Simulation summary

1. Co2 La1 (#191), substitutional Lu on the La site, 1 of 8 replaced: optB88-vdW density of states within about 0.4 eV of the Fermi energy 1.077 states/eV per atom, spin polarization around the Fermi energy -48.40 %, total spin moment m_s of the cell 10.06 μB, largest atomic spin magnetic moment 0.708 μB
2. Au1 Ti2 V1 (#131), substitutional Mn on the Ti site, 1 of 16 replaced: HSEsol (remark: doubtful: the cells may be in different spin or electronic states, so their differences needn't come from the stated change) density of states within about 0.4 eV of the Fermi energy 0.463 states/eV per atom, total spin moment m_s of the cell 7.95 μB